DFT-HSE06 predicts that NbNi3Si2 (space group C2/m) has a DOS within ~0.4 eV of E_F of 0.400 states/eV per atom.
Experiment gives C2HgN2 (I-42d) a refractive index of 1.645 (at 589 nm, 298 K). HSE06+BSE predicts that C2HgN2 (space group I-42d) has an E_b^exc of the direct-exciton ground state of 1.583 eV, a lowest bright exciton energy of 5.125 eV and a n(589 nm) with excitonic effects of 1.738.
SevenNet-0 (machine-learned potential) predicts that Sc2Ta2BC2 (space group P1) (remark: without LO-TO splitting) has a highest Γ-point phonon frequency of 632 1/cm.
r2SCAN+D3(BJ) predicts that beta-GaSe (space group P63/mmc) (+1% uniaxial strain along [0001]) has a 50th-percentile optical transition energy of 5.121 eV, a strain energy E_s of 0.148 meV atom⁻¹ and a uniaxial stress σ (positive in tension) of 0.303 GPa.
DFT-HSE06 gives BaHfSb2O8 (space group C2/m) (+1.5% biaxial strain in the (001) plane, other dimensions held) a m_e* of 0.47 m_0.
DFT-HSE06 predicts that Ba3Mn2S6 (space group I4/mmm) (spins alternating (100) planes) has a calculated band gap of 0.0 eV.
GFN1-xTB (tight binding) gives Ga4NP2As (space group P3m1) (at 7.5 GPa) a V/N of 19 Å3/atom.
In experiments on ZnSe (P63mc), the band gap is 2.8 eV (wurtzite). DFT-HSE06 gives wurtzite zinc selenide (started as wurtzite) a calculated band gap of 2.5 eV.
DFT-r2SCAN predicts that Y2TiCoSi2 (space group P-4m2) has a lattice constant a of 3.964 Å, a unit-cell edge length c of 7.253 Å, a mass density of 4.965 g/cm^3 and an average nearest-neighbor distance ⟨d_NN⟩ of 2.670 Å.
WC gives PbSi4O9 (space group P-6c2) (remark: doubtful: it includes the strain energy of another functional's geometry) a ΔE_f of -2.5 eV atom⁻¹.
DFT-PBEsol gives WCo3 (space group R-3m) a magnetic moment of 0.1 μB per atom.
TASK predicts that Mn (space group P63/mmc) (at 5 GPa) has a DOS within ~0.2 eV of E_F of 1.185 states/eV per atom.
rVV10 gives C7H6Bi2 (space group P21) a bulk modulus B of 10 GPa.
optB86b-vdW predicts that MnCo2Pt5Ni2 (space group P2/m) (remark: doubtful: it includes the strain energy of another functional's geometry) has a ΔE_f of -0.1 eV atom⁻¹.
rev-vdW-DF2 gives Y4O4IBr3 (space group I4mm) (on the lattice of Np4O4IBr3) an average nearest-neighbor distance ⟨d_NN⟩ of 2.579 Å and an average distance from the Y site to its 4 nearest neighbors of 2.247 Å.
DFT-PBEsol predicts that Sc2GeO4 (space group R-3m) has a V/N of 13 Å3/atom.
DFT-r2SCAN gives LaAuZn2Si (space group Imm2) (+1.2% uniaxial strain along [100]) a lattice constant a of 4.317 Å, a lattice constant b of 4.296 Å, a unit-cell edge length c of 10.48 Å, a mass density of 8.452 g/cm^3, an average nearest-neighbor distance ⟨d_NN⟩ of 2.645 Å and a distance from gold to the closest atom in its first coordination shell of 2.528 Å.
SOGGA gives BaSrCo4P8 (space group P4/mmm) (at 3 GPa) a V/N of 16 Å3/atom.
DFT-r2SCAN gives PdInF6 (space group P-1) (+2.4% uniaxial strain along [100], other dimensions held) an average nearest-neighbor distance ⟨d_NN⟩ of 1.997 Å, a distance from palladium to the closest atom in its first coordination shell of 1.965 Å and a maximum first-shell Pd–neighbour separation r_max of 2.141 Å.
DFT-HSE06 gives LaAlTa2O8 (space group I-4) (remark: doubtful: it includes the strain energy of another functional's geometry) a ΔE_f of -3.0 eV atom⁻¹.
DFT-HSE06 predicts that ordered Sn0.25Ge0.75 (space group I-42d) (remark: doubtful: it includes the strain energy of another functional's geometry) has a ΔE_f of 0.0 eV atom⁻¹.
PET-OMat-S (machine-learned potential) gives H6FeO3F3 (space group R3m) (remark: not the ground state; doubtful: it relaxed to a cell whose proportions differ from the given one's by over 8%) an elastic stiffness constant C44 of 9.15 GPa, a Poisson's ratio (Hill) of 0.405, a longitudinal sound velocity v_l (polycrystalline) of 4.485 km s⁻¹, a v_t (polycrystal) of 1.791 km s⁻¹ and a Θ_D (elastic) of 275.0 K.
DFT-PBEsol gives Zn2Sb2O7 (space group C2/m) (+1.2% uniaxial strain along [001]) a m_e* of 0.26 m_0.
rSCAN predicts that AgF2H (space group R-3m) (-1% biaxial strain in the (0001) plane) has a strain energy E_s of 0.213 meV atom⁻¹ and a mean in-plane stress (negative in compression) of -0.114 GPa.
r2SCAN+rVV10 gives MnPt5Zn4 (space group P4/mmm) a ΔE_f of -0.6 eV atom⁻¹.
DFT-PBEsol gives BeHg3S4 (space group P-43m) (+2.4% biaxial strain in the (001) plane, other dimensions held) a m_e* of 0.07 m_0.
EAM (force field) gives Co2Cu5Al (space group R-3m) (+1.5% uniaxial strain along [0001]) a strain energy E_s of 1.526 meV atom⁻¹ and a uniaxial stress σ (positive in tension) of 2.641 GPa.
DFT-PBEsol gives Ca2Ga2O5 (space group Ima2) (-1.2% uniaxial strain along [010]) a calculated band gap of 2.4 eV.
HSE06+D3 predicts that C12H4F4Cl2Se2 (space group P-1) (-0.5% uniaxial strain along [010]) has a V/N of 14 Å3/atom.
DFT-PBEsol gives Ba3Ti2O7 (space group Imm2) (-1% biaxial strain in the (010) plane) (remark: doubtful) a harmonic average of the effective mass of holes over crystal directions of 1.182 m_0.
DFT-PBEsol gives Zn3BeN2O (space group P4/mmm) a ΔE_f of -0.4 eV atom⁻¹.
DFT-r2SCAN gives FeTi2Si2 (space group C2/m) (-3% biaxial strain in the (001) plane) (remark: doubtful: two programs disagree under PBEsol) a 589 nm extinction coefficient of 3.181.